DFT results

When monoclinic Ho2Ni2Si (C2/c, monoclinic) (elements: metals) is calculated with r²SCAN, the energy of the cheapest swap of two unlike atoms is 0.89 eV.

When monoclinic Y3FeGe3 (C2/m, monoclinic) is calculated with r²SCAN, the energy of the cheapest swap of two unlike atoms is 1.60 eV.